{"formula": "theta-Al2O3 (010) slab model (space group C2/m, 3 cation layers, no substrate)", "case": "indexed on a 11.8 × 2.9 × 5.6 Å cell, bare", "xc": "PBEsol on r2SCAN+rVV10 geometries", "remark": "not checked against measurements", "energy of the crystal that it was cut from relative to the bulk α (corundum, R-3c) phase [meV per cation]": 94.7}